Calculated properties

1. orthorhombic PbBr2 (Pnma), sheet, 3-layer stack: HSE06@PBE EA 4.02 eV
2. quartz (SiO2) (P3121), (0001)-oriented surface, 12.7 Å slab: HSEsol valence band maximum below the vacuum level 9.66 eV; vs experimental value: SiO2 (amorphous): ionisation energy 9.4 eV
3. A-type La2O3: HSE06@PBE theoretical VBM–CBM gap 5.73 eV; vs experimental value: band gap 5.7 eV
4. orthorhombic SnSiO4 (Pmn21): MACE-MPA-0 (machine-learned potential) volume per atom 10.2 A^3/atom
5. monoclinic Ni3Al4 (C2/m), (0 0 1)-oriented surface, 4.5 Å slab: PBEsol mean nearest-neighbour (NN) spacing 2.377 angstrom, distance between the top and bottom atomic planes of the slab 2.847 angstrom, shortest interatomic distance 2.370 angstrom
6. monoclinic Ga2Al3P4As (Cm): PBEsol lattice parameter a 6.738 angstrom, unit cell dimension b 3.891 angstrom, c 16.03 angstrom
7. ZnTe (F-43m), (110) surface, 4.3 Å film: RPBE EA 2.61 eV; vs experimental value: ZnTe (cubic, F-43m): electron affinity 3.5 eV
8. hexagonal CaNi4PbSi2 (P-6m2): PBEsol near-Fermi-level density of states (DOS, window half-width ≈ 0.4 eV) 0.589 states/eV per atom
9. trigonal InAl5As6 (P-3m1), neutral F in an interstitial position (F_i), 36 atoms/cell: LAK near-Fermi-level density of states (DOS, window half-width ≈ 0.4 eV) 0.168 states/eV per atom
10. orthorhombic Ti2SiGe (Pmmm): PBEsol near-Fermi-level density of states (DOS, window half-width ≈ 0.4 eV) 0.661 states/eV per atom
11. monoclinic W2MoS3Se3 (Cm), sheet, 1-layer-thick film: PBE (remark: doubtful) valence band maximum below the vacuum level 5.28 eV
12. rhombohedral Ga2Al2As3Sb (R3m), neutral vacant As site (Va_As) (site 3 of 3), 32-atom host supercell, chemical potentials taken from the elemental phases: PET-OMat-S (machine-learned potential) formation enthalpy 2.92 eV
13. Hg2Mg3S4Se (R3m), (11-20) surface, 6.2 Å film: PBEsol mean nearest-neighbour (NN) spacing 2.441 angstrom, distance between the top and bottom atomic planes of the slab 4.866 angstrom, shortest interatomic distance 2.362 angstrom
14. orthorhombic NiGe, (1 0 0)-oriented surface, 7.9 Å slab: rSCAN (remark: doubtful: it includes the strain energy of another functional's geometry) specific surface energy 1.91 J/m^2
15. monoclinic Pt2NiTe3 (C2/m), (0 0 1)-oriented surface, 7.6 Å slab: PBEsol (remark: doubtful) shortest interatomic distance 2.387 angstrom
16. rhombohedral In2SeS (R3m), Sb at the S position (Sb_S) (site 1 of 2), 1 out of 8: MACE-MPA-0+D3(BJ) (machine-learned potential) substitutional energy 1.69 eV